At the harmonic transition-state theory on optB88-vdW//rev-vdW-DF2 level, hydrogen abstraction from CH$_{3}$OH* by acac*, yielding CH$_{3}$O* and Hacac*, on Ir(111) (Hacac: acetylacetone (enol), acac: acetylacetonate) (remark: the same calculation in rev-vdW-DF2 missed its lab check on barriers) shows a log₁₀(k$_{1}$/s⁻¹), forward step, per site with θ = 1 for each adsorbed reactant, T = 200 °C of 9.6, a log₁₀(k$_{1}$/s⁻¹), forward step, per site with θ = 1 for each adsorbed reactant, T = 300 °C of 10.2 and a log₁₀(k$_{1}$/s⁻¹), forward step, per site with θ = 1 for each adsorbed reactant, T = 400 °C of 10.6. At the r2SCAN with semicore states level, an In atom (bonded to 5 O at 2.06 to 2.23 Å) in amorphous In-Ga-O with In:Ga = 1:2 (defect-free, quenched sample 1) (remark: such values missed their lab check, which had only other elements; a learned potential made the glass) shows a C_Q(¹¹⁵In) of 295 MHz. According to r2SCAN+rVV10, MoOF4 adsorbed on a full inhibitor layer of aniline (bound by aniline → C6H6N* + ½ H2; 4.5 per nm²) on bare (100) face of TiN (1.78 nm² cell) (remark: not checked against measurements; the adsorbed precursor is ionized, so this holds only at about one per cell) has a molecular adsorption energy, E(surface + molecule) − E(surface) − E(molecule) of -0.88 eV. At the PBEsol ΔSCF on r2SCAN+rVV10 geometries level, a C atom (in C2H5; bonded to 3 H and C, and to W of the surface; one of 2 alike) of reacted AlEt3 (split into C2H5Al (on W) and 2 × C2H5 (on W)) on pristine W(110) (coverage 0.88 per nm²) (remark: not checked against measurements; other products may be lower) shows a core-level C 1s binding-energy shift (relative to C bonded to 3 H and C in gaseous AlEt3, after adding the adsorbate-free surface's work function) of -0.14 eV. At the r2SCAN+rVV10 level, a T-phase (P4mm) BaTiO$_{3}$ (001) layer between two grounded Pt (001) contacts (17 cation planes thick, ending in TiO2, at -2% biaxial strain, fcc Pt strained to fit the film, abrupt single-domain model) (remark: not checked against measurements) shows a second in-plane principal strain ε$_{2}$ of the electrode lattice-matched to the film (tension positive) of -1.3 % and a maximum in-plane principal strain applied to the electrode to match the film (positive for tension) of -1.3 %. At the RPBE//r2SCAN+rVV10 level, the reaction In(CH3)3(g) + H* → In(CH3)2* + CH4(g) (exchange with a surface group; the molecule's C atom bonds to the surface group's H atom, and the rest of the molecule stays on the surface) at a surface Al atom on H/AlN(0001) (H on three top atoms in four, 1.00 nm² cell) (remark: not checked against measurements; other bonds change too) shows a reaction energy after desorption of the gaseous product, relative to the separated reactants of -2.32 eV. According to HSE06 on r2SCAN geometries, an O atom (bonded to 2 In and 1 Ga; to 3 In and 1 Ga without the defect; 2.78 Å from the defect) at interstitial H (charge -1; as a hydroxyl; nearest metals Ga at 2.4 Å, In at 2.4 Å, In at 2.7 Å, Ga at 2.9 Å and In at 2.9 Å) in amorphous mixed oxide of indium, gallium and zinc in the atomic proportions 5:1:3 (remark: such values missed their lab check; a learned potential made the glass; the structure isn't a minimum in HSE06; metals trap two of the electrons, and in HSE06 such forms are almost never as stable as charge +1; includes a lasting rearrangement of the glass) has a ¹⁷O QCC (C_Q) of 5.45 MHz. According to CCSD(T)//ωB97X-D3(BJ), the gas-phase dissociative electron attachment e⁻ + TaMe → Ta⁻ + CH3 (remark: not checked against measurements; an atom's spin-orbit lowering may be too small) has a 0 K thermochemical limit for the reaction of 2.47 eV. According to r2SCAN+rVV10, Hf(MeCp)2Me(OMe) adsorbed on bare Co(0001) (coverage 0.68 per nm², reacted: split into HfC13H17O (on Co) and CH3 (on Co), 3 Hf-C bonds opened) (remark: this method missed its lab check; other products may be lower) has an E$_{ads}$ for reactive adsorption from the gas phase (negative if exothermic) of -1.93 eV. At the DD-r2SCAN level, an Ir atom occupying an In lattice site ($\mathrm{Ir_{In}}$) in indium phosphide (net spin 0 μB at charge +2 and 1 μB at charge +1) (remark: such barriers missed their lab check, and real ones can be far lower) shows a Marcus-theory energy barrier to electron capture, initial charge +2 of 1.32 eV, a classical h⁺ capture barrier (CCD curve crossing, q$_{initial}$ = +1) of 0.06 eV and a Marcus hole-capture barrier, q = +1 of 0.05 eV. At the PBEsol ΔSCF on r2SCAN+rVV10 geometries level, a surface O atom (bonded to 4 Zr; 2.1 Å below the surface's top heavy atom; one of 6 alike) of clean m-ZrO$_{2}$($\bar{1}$11) (remark: its lab check passed, but had no case like this) shows an O 1s CEBE (vs. vacuum, calibrated to one measured line) of 535.25 eV and an O 1s relative binding energy (substrate line set to zero) of -0.09 eV. According to r2SCAN-D4//ωB97X-D3(BJ), the gas-phase dissociation i-C3F7I → CF3CFI + CF3 (parent molecule: heptafluoro-2-iodopropane) (remark: not checked against measurements) has a BDE(0 K) of 3.37 eV. According to RPBE//r2SCAN+rVV10, the ligand transfer F* + SiHCl(CH3)2 → Cl* + SiHF(CH3)2, which hands Cl to a top Zr atom (originally bonded to 6 F) on ($\bar{1}$11) crystal plane of beta-phase ZrF$_{4}$, as a surface (1.80 nm² cell) (remark: r2SCAN+rVV10 missed its lab check on barriers; the barrier may be largely the molecule's release from another site) has an activation barrier relative to the adsorbed state of 0.81 eV, a ΔE$_{TS}$ (relative to the separated reactants) of 1.13 eV, a backward barrier from the adsorbed product state of 0.62 eV and a maximum energy climb along the path through desorption, from any state to a later one of 1.13 eV. At the DD-PBE0 on HSE06 geometries level, a Mn atom occupying a Ga lattice site ($\mathrm{Mn_{Ga}}$) in IGZO (P2/m, monoclinic) (Ga and Zn ordered in rows, charge +2, spin 1, about Cs symmetry, nucleus: O with 1 Mn at 1.73 Å, 1 Ga at 2.04 Å and 1 Zn at 2.14 Å, 1.73 Å from the atom with the most spin, mean of 2 alike) shows an isotropic hyperfine parameter a for ¹⁷O of -4.30 MHz, an anisotropic part b of the ¹⁷O hyperfine interaction (A∥ = a$_{iso}$ + 2b) of -10.2 MHz, a C$_{Q}$(¹⁷O) of 7.27 MHz and a site spin magnetisation (Voronoi-cell integration) of -0.001 electrons. At the PW6B95-D3(BJ)//ωB97X-D3(BJ) level, gaseous Mo(CH3O)(OH)Br2 (remark: the singlet is spin-contaminated, so the true gap may be twice this) shows a ΔE$_{ST}$ (singlet minus triplet) of 32.0 kJ mol⁻¹. At the r2SCAN-D4//ωB97X-D3(BJ) level, cleavage of the Co(OH)–OH bond in gas-phase Co(OH)$_{2}$ (remark: not checked against measurements) shows a BDE(0 K) of 4.30 eV.